compound, functional, shortest distance across [Å], interface dipole [eV]
"Au(100)/RbF(100) interface, coincidence cell 2", r2SCAN+rVV10, 3.07, 1.55
IrGe(011)/AlN(11-20) interface, r2SCAN+rVV10, 1.98, 0.695
ZrN(100)/Rb2SnCl6(100) interface, r2SCAN+rVV10, 2.56, -1.55
LuMg(100)/ZnGeAs2(100) interface, r2SCAN+rVV10, 2.62, -1.27